Calculated properties

* amorphous In-Ga-Zn-O (In:Ga:Zn = 3:2:1), Ga atom (neighbours O at 1.83, 1.83 and 1.84 Å; H at 1.57 Å; nearest metal Ga at 2.96 Å; 1.57 Å from the defect) at interstitial H (charge -1; as H on metal; nearest metals Ga at 1.6 Å, Zn at 1.8 Å, Ga at 2.9 Å, Ga at 3.2 Å and In at 3.4 Å): LAK ΔSCF on r2SCAN geometries (remark: not checked against measurements; a learned potential made the glass; usually not the lowest form at this charge; without the cell's charged background, about 0.2 eV higher per unit of positive charge) Ga 2p core-level binding energy shift relative to the Ga average in the defect-free film -0.20 eV
* amorphous In-Ga-Zn-O (In:Ga:Zn = 1:4:1), Ga atom (neighbours O at 1.81, 1.82, 1.86 and 1.89 Å; nearest metal Zn at 2.92 Å; 2.44 Å from the defect) at interstitial H (charge +1; as a hydroxyl; nearest metals Ga at 2.4 Å, In at 2.7 Å, Ga at 3.0 Å, Zn at 3.1 Å and Ga at 3.4 Å): LAK ΔSCF on r2SCAN geometries (remark: not checked against measurements; a learned potential made the glass; without the cell's charged background, about 0.2 eV higher per unit of positive charge) Ga 2p core-level binding energy shift relative to the Ga average in the defect-free film 0.09 eV
* alpha-Al2O3, Ga_Al-Hf_Al complex, charge +1, atom: Ga with 6 O at 1.88 to 2.11 Å, part of the defect: PBEsol ΔSCF on r2SCAN geometries (remark: such values missed their lab check, which had only other elements) ΔEB(Ga 2p) relative to Ga_Al (q = 0) 0.56 eV
* rock-salt MgO, Ga_Mg-H_i complex, charge 0, atom: Ga with 1 H at 1.46 Å and 3 O at 1.93 Å, part of the defect: r2SCAN ΔSCF (remark: such values missed their lab check, which had only other elements) ΔEB(Ga 2p) relative to Ga_Mg (q = +1) -0.87 eV, initial-state component of the Ga 2p XPS chemical shift, referenced to gallium substituting for magnesium in the +1 charge state -0.56 eV, Ga 2p XPS shift due to final-state effects (referenced to gallium substituting for magnesium in the +1 charge state) -0.31 eV
* amorphous oxide of Ga and Zn in the atomic ratio 1:1, Ga atom (neighbours O at 1.83, 1.93, 1.95, 1.95 and 2.12 Å; nearest metal Zn at 3.12 Å), no defects, quench #3: LAK ΔSCF on r2SCAN geometries (remark: not checked against measurements; a learned potential made the glass) Ga 2p core-level binding energy shift relative to the Ga average in the defect-free film -0.14 eV
* diamond-cubic Ge, Ga_Ge-F_i complex, at the measured lattice, charge 0, atom: Ga with 1 F at 1.93 Å and 3 Ge at 2.39 to 2.40 Å, part of the defect: PBEsol ΔSCF on r2SCAN geometries (remark: such values missed their lab check, which had only other elements; one k-point can split like atoms by about 0.3 eV) ΔEB(Ga 2p) relative to Ga_Ge (q = -1) 0.61 eV
* InGaZnO4 (amorphous, low density, 5.24 g/cm³), metal atom (of those within 4 Å) whose 1s level changes most at an O vacancy (charge +2): LAK ΔSCF on r2SCAN geometries (remark: not checked against measurements; a learned potential made the glass; without the cell's charged background, about 0.2 eV higher per unit of positive charge; some sites include a lasting rearrangement of the glass) Ga 2p BE shift vs. the defect-free film's Ga mean (average of 8 Ga sites) 0.50 eV, minimum Ga 2p core-level binding-energy shift over 8 Ga sites (relative to the Ga mean in the defect-free film) -0.57 eV, XPS binding-energy shift of Ga 2p from the gallium average in the defect-free film (highest value among 8 sites where the probed atom is Ga) 1.60 eV
* amorphous oxide of Ga and Zn in the atomic ratio 1:5, metal with a share of the trapped electrons at an O vacancy holding one H (charge -1; with two electrons trapped on metals): r2SCAN ΔSCF (remark: not checked against measurements; a learned potential made the glass; without the cell's charged background, about 0.2 eV higher per unit of positive charge; some sites may ionize in a larger cell; most sites are probably less stable than at charge +1) Ga 2p BE shift vs. the defect-free film's Ga mean (average of 14 Ga sites) -0.53 eV, minimum Ga 2p core-level binding-energy shift over 14 Ga sites (relative to the Ga mean in the defect-free film) -0.86 eV, XPS binding-energy shift of Ga 2p from the gallium average in the defect-free film (highest value among 14 sites where the probed atom is Ga) -0.14 eV
* amorphous In-Ga-Zn-O (In:Ga:Zn = 2:1:1), metal atom (of those within 4 Å) whose 1s level changes most at interstitial H (charge +1): LAK ΔSCF on r2SCAN geometries (remark: not checked against measurements; a learned potential made the glass; without the cell's charged background, about 0.2 eV higher per unit of positive charge; some sites include a lasting rearrangement of the glass) Ga 2p BE shift vs. the defect-free film's Ga mean (average of 7 Ga sites) 0.29 eV, minimum Ga 2p core-level binding-energy shift over 7 Ga sites (relative to the Ga mean in the defect-free film) -0.05 eV, XPS binding-energy shift of Ga 2p from the gallium average in the defect-free film (highest value among 7 sites where the probed atom is Ga) 0.84 eV, In 3d BE shift vs. the defect-free film's In mean (average of 19 In sites) 0.21 eV, minimum In 3d core-level binding-energy shift over 19 In sites (relative to the In mean in the defect-free film) -0.17 eV, XPS binding-energy shift of In 3d from the indium average in the defect-free film (highest value among 19 sites where the probed atom is In) 0.69 eV
* amorphous In-Ga oxide (In:Ga = 1:2), Ga atom (with a share of the trapped electrons; neighbours O at 1.92, 1.94, 2.04 and 2.21 Å; nearest metal Ga at 2.64 Å; 1.66 Å from the defect) at an O vacancy (charge 0; the missing O was bonded to 1 In and 3 Ga; nearest metals Ga at 1.6 Å, Ga at 1.7 Å, Ga at 2.3 Å, In at 2.7 Å and Ga at 3.2 Å): r2SCAN ΔSCF (remark: not checked against measurements; a learned potential made the glass) Ga 2p core-level binding energy shift relative to the Ga average in the defect-free film -0.36 eV
* amorphous Ga2O3, Ga atom (neighbours O at 1.82, 1.97, 2.06 and 2.09 Å; H at 1.57 Å; nearest metal Ga at 3.12 Å; 1.57 Å from the defect) at an O vacancy holding one H (charge -1; as H on metal; the missing O was bonded to 3 Ga; nearest metals Ga at 1.4 Å, Ga at 1.7 Å, Ga at 2.1 Å, Ga at 3.1 Å and Ga at 3.5 Å): LAK ΔSCF on r2SCAN geometries (remark: not checked against measurements; a learned potential made the glass; metals trap two of the electrons; without the cell's charged background, about 0.2 eV higher per unit of positive charge) Ga 2p core-level binding energy shift relative to the Ga average in the defect-free film -0.64 eV
* amorphous oxide of In and Ga in the atomic ratio 1:1, metal with a share of the trapped electrons at interstitial H (charge -1; with two electrons trapped on metals): HSE06 ΔSCF on r2SCAN geometries (remark: not checked against measurements; a learned potential made the glass; without the cell's charged background, about 0.2 eV higher per unit of positive charge; some sites may ionize in a larger cell; most sites include a lasting rearrangement of the glass; most sites are probably less stable than at charge +1) Ga 2p BE shift vs. the defect-free film's Ga mean (average of 11 Ga sites) -0.65 eV, minimum Ga 2p core-level binding-energy shift over 11 Ga sites (relative to the Ga mean in the defect-free film) -1.32 eV, XPS binding-energy shift of Ga 2p from the gallium average in the defect-free film (highest value among 11 sites where the probed atom is Ga) -0.19 eV